Simulation summary

* antifluorite lithium oxide: r²SCAN shear modulus 76 GPa, E-modulus 177 GPa [observed: Young's modulus 140 GPa (ceramic)]
* Pt3Co13 (Pmm2): r²SCAN shear modulus 89 GPa, E-modulus 236 GPa
* MgSn24S53 (Cm): r2SCAN+rVV10 shear modulus 17 GPa, E-modulus 42 GPa
* Ca3Sn (Pm-3m): r²SCAN shear modulus 31 GPa, E-modulus 70 GPa